DFT results

CdGaAlSe$_{4}$ in No. 82; HSE06, with r²SCAN's spin-orbit correction; computed absorber band gap in the cell: 2.54 eV
MgCdGe2P4 in I-4, (102) surface; r²SCAN; γ$_{surf}$: 0.80 J/m²
Zr$_{3}$Mn$_{4}$Ge$_{4}$ in No. 71; r²SCAN; rigidity modulus: 76 GPa; modulus of elasticity: 185 GPa
Fe$_{5}$Co$_{4}$Ge in No. 12, (31-2) surface plane; r²SCAN; vacuum work function: 4.80 eV
Ti3MoGa2 in P-3m1; r²SCAN; E$_{form}$: -0.51 eV atom⁻¹
LiSiB in No. 186; the RPA on formation and cohesion (on r²SCAN's orbitals); E$_{f}$ (RPA): -0.11 eV atom⁻¹; cohesive energy E$_{coh}$ from ACFDT-RPA: 3.94 eV atom⁻¹
Hf5B6 in Cmmm; r²SCAN; E$_{form}$: -0.87 eV atom⁻¹
SiTeS in C2/m; diffusion Monte Carlo on cohesion (with LDA's fixed nodes, against r²SCAN); DMC correction to the cohesive energy: 0.04 eV atom⁻¹
WAl in P4/nmm; r²SCAN; rigidity modulus: 124 GPa; modulus of elasticity: 309 GPa
ZrTi$_{2}$Al in No. 38; r²SCAN; rigidity modulus: 53 GPa; modulus of elasticity: 136 GPa
FeCoB2 in Pmc21; r²SCAN; ρ: 7.27 g/cc; energy above the convex hull of competing phases: 41 meV per atom; cohesive energy E$_{c}$: 5.66 eV atom⁻¹; N(E$_{F}$): 0.32 per eV per atom
LaO(NO$_{3}$) in No. 59; r²SCAN; computed minimum vertical gap between the valence and conduction bands: 3.05 eV